DFT results

Within PBEsol, orthorhombic Pd₂Pt₄Ge₃ (palladium platinum germanide) [Amm2, no. 38] (remark: doubtful: it includes the strain energy of another functional's geometry) is found to have an energy of mixing from Pd2Ge and Pt2Ge in the P-62m structure of 2.273 meV/atom.